formula & symmetry & functional & mean atomic volume [Å³ per atom] \\
\hline
BePbPAs & I212121 & DFT-r2SCAN & 22.1 \\